DFT results

amorphous SiO2 surface with an OH density of 4.1 nm⁻², etch step (*O)2SiF2 + HCl(g) → (*O)SiClF2 + *OH (HCl breaking the Si-O back bond; once the site has reacted with 1 HF), initial bond lengths at one Si site: Si–F 1.57 and 1.57 Å, Si–O 1.61 and 1.61 Å, cell area 1.45 nm² by HSE06-D3(BJ)//r²SCAN+rVV10 (remark: not checked against measurements; one patch of a glass that a learned potential made; one site of one small amorphous model; the surface is metastable, as it has a lower form) => adsorption energy before reaction (negative if bound) -0.50 eV, reaction energy with the separated reactants as the zero of energy -0.06 eV, E_rxn at the lowest-energy site found, separated reactants → product -0.15 eV
otherwise hydrogen-covered silicon (110) surface, reaction GeH4(g) → GeH3* + H* (dissociative adsorption) at two bonded surface atoms (bare Si and bare Si), surface supercell of 1.25 nm² by HSE06-D3(BJ)//r²SCAN+rVV10 (remark: not checked against measurements) => adsorption energy before reaction (negative if bound) -0.49 eV, reaction energy with the separated reactants as the zero of energy, to the product -2.58 eV